Simulation summary

We ran RPBE//rev-vdW-DF2 on CHOH* dissociation to COH* + H* on Si-terminated PtSi(011) (cell axes ordered b < a < c) and found that its energy barrier for the surface reaction from the adsorbed initial state is 1.61 eV.
When the reaction SiF3CH3* → CH3* + SiF3* on Ru(0001) is calculated with RPBE//rev-vdW-DF2 (remark: the reactant is unbound in this method, so this means little), the energy barrier for the surface reaction from the adsorbed initial state is 1.37 eV.
We ran optB88-vdW//rev-vdW-DF2 on the decomposition of chemisorbed or physisorbed CH₃N to surface-bound CH₃ and N on Co/Si-terminated CoSi(100) (remark: the same calculation in rev-vdW-DF2 missed its lab check) and found that its energy barrier for the surface reaction from the adsorbed initial state is 1.60 eV.
When the dissociation of adsorbed CH₃CH₂CH₂C into adsorbed CH₂CH₂CH₂C and H on Ir(211) is calculated with r2SCAN+rVV10//rev-vdW-DF2 (remark: the same calculation in rev-vdW-DF2 missed its lab check), the energy barrier for the surface reaction from the adsorbed initial state is 0.22 eV.
When the reaction SiOCH(CH2N(CH3)2)(CH3)* → dmap* + Si* on Cu(111) (dmap: 1-dimethylamino-2-propoxide) is calculated with RPBE//rev-vdW-DF2, the energy barrier for the surface reaction from the adsorbed initial state is 1.57 eV.
We ran RPBE//rev-vdW-DF2 on the reaction SiHF* → SiH* + F* on Si-terminated C49-TiSi2(021) (axes a < c < b) and found that its energy barrier for the surface reaction from the adsorbed initial state is 0.66 eV.
We ran optB88-vdW//rev-vdW-DF2 on the bond scission of adsorbed SiH₃N(CH₃)₂ that gives N(CH₃)₂* and SiH₃* on the Si-terminated (111) surface of CoSi₂ (remark: the same calculation in rev-vdW-DF2 missed its lab check; the surface itself rearranges; only an estimate, as no saddle converged) and found that its energy barrier for the surface reaction from the adsorbed initial state is 0.78 eV and its apparent activation barrier, referenced to the gas-phase reactant is -0.26 eV.
When the dissociation step *Si(CH₃)₂ → *SiCH₃ + *CH₃ on the Al-terminated (001) facet of theta-phase CuAl₂ is calculated with RPBE//rev-vdW-DF2, the energy barrier for the surface reaction from the adsorbed initial state is 1.01 eV.
We ran optB88-vdW//rev-vdW-DF2 on the reaction Ir(acac)* → Ir* + acac* on Al/Ir-terminated IrAl(110) (acac: acetylacetonate) (remark: the same calculation in rev-vdW-DF2 missed its lab check; the saddle is mainly another motion than the bond's breaking) and found that its energy barrier for the surface reaction from the adsorbed initial state is 1.03 eV.
When the surface reaction Ti(CH₃)Cl(a) → TiCl(a) + CH₃(a) over Al-terminated TiAl(110) (γ phase) is calculated with r2SCAN+rVV10//rev-vdW-DF2 (remark: the same calculation in rev-vdW-DF2 missed its lab check; the energy of spin polarization is rev-vdW-DF2's; the slab's lower magnetic state isn't used), the energy barrier for the surface reaction from the adsorbed initial state is 1.20 eV.
We ran rev-vdW-DF2 on Ta(NH₃)Cl₂(ads) → Ta(NH₃)Cl(ads) + Cl(ads) on ε-TaN(101̄1) (N termination) (remark: this method missed its lab check) and found that its energy barrier for the surface reaction from the adsorbed initial state is 0.21 eV.
We ran optB88-vdW//rev-vdW-DF2 on the reaction CH3CHCH* → CH2CHCH* + H* on Si-terminated IrSi(011) (axes b < a < c) (remark: the same calculation in rev-vdW-DF2 missed its lab check) and found that its energy barrier for the surface reaction from the adsorbed initial state is 0.95 eV.